{"formula": "shorted Hf0.5Zr0.5O2-based FeCAP (Pca21 phase, (001) orientation) with CoSi2(001) electrodes terminated by silicon", "case": "8 cation planes thick, ordered alloy, fluorite-type CoSi2 strained to fit the film, abrupt single-domain model, polarization counted from cubic fluorite, with 1/2 H added for each outermost cation at its top interface, polarized toward the top interface", "xc": "HSE06 band edges on the r²SCAN+rVV10 line-up", "remark": "this method missed its lab check; the electrode is strained by up to 5.1%", "n-type Schottky barrier with polarisation pointing away from the interface [eV]": 1.89, "electron barrier Φ_e at the interface with positive bound polarization charge [eV]": 1.40, "hole SBH at the interface on the tail side of the polarization vector [eV]": 3.86, "p-type SBH (polarization into the interface) [eV]": 4.34}
{"formula": "shorted metal-ferroelectric-metal structure of Pca2_1 ZrO2(111) with Ru(0001) as top and bottom electrodes", "case": "6 cation planes thick, hcp Ru strained to fit the film, abrupt single-domain model, polarization counted from cubic fluorite, with 1/2 O removed and 1/2 F added for each outermost cation at its top interface, polarized toward the top interface", "xc": "PBEsol with a finer k-mesh on r²SCAN+rVV10 geometries", "remark": "the same calculation in HSE06 missed its lab check", "n-type Schottky barrier with polarisation pointing away from the interface [eV]": 1.34, "electron barrier Φ_e at the interface with positive bound polarization charge [eV]": 1.46, "hole SBH at the interface on the tail side of the polarization vector [eV]": 2.45, "p-type SBH (polarization into the interface) [eV]": 2.33}